Computed values

[RPBE on r²SCAN+rVV10 geometries] zero-bias junction of FE Hf0.5Zr0.5O2(001) (Pca2_1) with Ti-terminated TiN(111) on both sides, 8 cation planes thick, ordered alloy, rock-salt TiN strained to fit the film, abrupt single-domain model, polarization counted from cubic fluorite, with Ta in place of all the outermost cations and 1/2 O added for each outermost cation at its top interface, polarized toward the top interface (remark: the same calculation in HSE06 missed its lab check): electron barrier (interface that the polarization points away from) = 0.81 eV, electron barrier (interface that the polarization points toward) = 1.02 eV, hole barrier (interface that the polarization points away from) = 3.35 eV, hole barrier (interface that the polarization points toward) = 3.14 eV